Calculated properties

- rearranged form of amorphous HfO2 with F, then modified (added HF: 0.8 per nm²), recoil ejection of H from the surface, kick along the outward normal to the H atom, which has 1 H-O bond to the surface and lies 2.64 Å below the highest atom, 1.19 nm² cell at 0 K: r2SCAN molecular dynamics (remark: not checked against measurements; a learned potential made the glass; from the kinematics of one elastic head-on hit from behind, so not a sputtering threshold) binary-collision lower limit on the He ion energy needed for the threshold recoil 12.1 eV, binary-collision lower limit on the Ne ion energy needed for the threshold recoil 42.8 eV, binary-collision lower limit on the Ar ion energy needed for the threshold recoil 80.7 eV, binary-collision lower limit on the Kr ion energy needed for the threshold recoil 165 eV, binary-collision lower limit on the Xe ion energy needed for the threshold recoil 256 eV, threshold electron energy for knock-on ejection 3.55 keV
- gas-phase ion-pair formation e⁻ + SbH2(OSiMe3) → SbH(OSiMe3)⁺ + H⁻ + e⁻: B2GP-PLYP-D3(BJ)//ωB97X-D3(BJ) (remark: not checked against measurements) minimum energy thermochemically required for the reaction at 0 K 9.58 eV
- bare (100)-oriented germanium surface with asymmetric dimers in a primitive (2×2) pattern, surface Ge atom (bonded to 3 Ge, and to N of the adsorbate; 0.4 Å below the adsorbate-free surface's top heavy atom; one of 3 alike) beside reacted Sn(NMe2)4 (split into C6H18N3Sn (on Ge) and C2H6N (on Ge)), at a coverage of 0.78/nm²: r2SCAN on r2SCAN+rVV10 geometries (remark: other products may be lower) ground-state partial charge on Ge from Bader analysis 0.53 e, Ge Bader charge (core-hole state, incl. hole charge) 0.29 e, spread of the Ge 3d5/2 initial-state shifts across like atoms (highest minus lowest) 0.28 eV
- zincite (zinc(II) oxide), silver on the zinc site (Ag_Zn), q = -1: GGA-PBEsol (remark: rough, as an atom is too loosely held to be harmonic) Ag self-force constant along the softest principal axis 3.4 eV/Å², on-site force constant of Ag along the intermediate principal axis 3.4 eV/Å², maximum principal value of the onsite force-constant tensor Φii of the silver atom 5.2 eV/Å²
- amorphous In-Ga-Zn-O (In:Ga:Zn = 1:3:2), In atom (bonded to 5 O at 2.03 to 2.47 Å), undefected host, quenched structure no. 6: r2SCAN with semicore states (remark: such values missed their lab check, which had only other elements; a learned potential made the glass) ¹¹⁵In quadrupolar coupling constant C_Q -408 MHz
- interstitial C near the interface of SiO2 on 4H-SiC(1-100), 1.1 Å into the amorphous SiO2 from interface 1, bonded to 1 C + 1 O at charge +2, bonded to 1 O + 2 Si at charge -2: HSE06 (remark: one site in one model; includes a wider rearrangement of the stack; its rebonding leaves an atom further out short of a bond; the defect moves or rebonds away from this site; its depth differs with its charge; this method missed its lab check; includes rebonding) mass-weighted structural difference between the equilibrium geometries in charge states +2 and +1 31.0 amu^½ Å
- tin cluster containing 3 atoms, supported on iridium(111), lowest-energy 3D or upright configuration: r2SCAN+rVV10 minimum Sn-Sn interatomic distance in the cluster 2.88 Å, closest contact with a surface Ir atom 2.64 Å, Bader net charge on the supported cluster (positive = electron-deficient) 1.20 e, Hirshfeld net spin population N↑ − N↓ of the cluster 0.6 μB, adhesion energy from a single-point free-cluster reference at the supported geometry (positive if bound) 7.15 eV
- diffusion of the pair of substitutional S and a vacancy on Ni sites along the coincidence interface of NiAl(110) with Si-terminated 3C-SiC(111), periodic interface cell with 10:14 surface cells, 10.9° between the lattices, SiC strain 1.4% × -0.6%: r²SCAN (remark: this method missed its lab check; an idealized interface) energy change on moving the defect from bulk NiAl to the boundary (negative if energetically favourable) -2.70 eV
- HfO2 (polar orthorhombic Pca2₁) doped with Al on 12.5% of the cation sublattice and charge-balanced by vacancies on 3.12% of O sites, polar-phase (001) in-plane lattice, ε∥ = +2%, this phase in its lowest-energy epitaxial orientation, single quasirandom Hf28Al4O62 supercell: r²SCAN (remark: not checked against measurements; the best-oriented polar phase is strongly distorted) pseudocubic short-axis length 4.950 Å, length of the middle pseudocubic axis 5.082 Å, longest cell edge in the pseudocubic setting 5.383 Å
- HZO (#7), hydrogen in an interstitial position neighboring magnesium on the hafnium site (H_i–Mg_Hf), total magnetic moment 1 μB for q = 0 and 0 μB for q = -1, metastable configuration at q = -1: HSE06 (remark: one charge is never the lowest (negative U); such energies were too low in their lab check) vertical optical emission energy, conduction band to defect, charge 0 before capture 3.21 eV
- Sb/Zr(0001) (single adatom): transition-state theory on PBEsol (remark: the same calculation in r2SCAN+rVV10 missed its lab check on barriers) single-path hopping rate in the most favorable direction at 25 °C 7.5e+09 s⁻¹, single-path hopping rate in the most favorable direction at 100 °C 2.4e+10 s⁻¹, single-path hopping rate in the most favorable direction at 250 °C 9.2e+10 s⁻¹
- freestanding 6-cation-layer (100) slab cleaved from bulk C2/m β-Ga2O3, clean 2×1 slab cell, 1 In replacing Ga per 35 Å² cell, dopants one cation layer below the surface, indices w.r.t. the 12.2 × 3.0 × 5.8 Å cell: one-shot HSE06 on r2SCAN+rVV10 orbitals and geometries (remark: the same calculation in r2SCAN+rVV10 missed its lab check) In segregation energy relative to the film center, negative when favorable -0.069 eV per In